Calculations on Mg2Zn2Se3Te in C2 with r2SCAN yield an electron effective mass m* of 0.18 m_e.